First-principles data

Formula  Space group  Case  Theory  Density of states within about 0.2 eV of the Fermi level [states/eV per atom]
monoclinic niobium zinc iodide (NbZnI4)  C2/m, No. 12  -  rev-vdW-DF2  0.744
monoclinic Al2Ir intermetallic  C2/m, No. 12  at the lattice parameters of Al2Cu  HSE06  0.293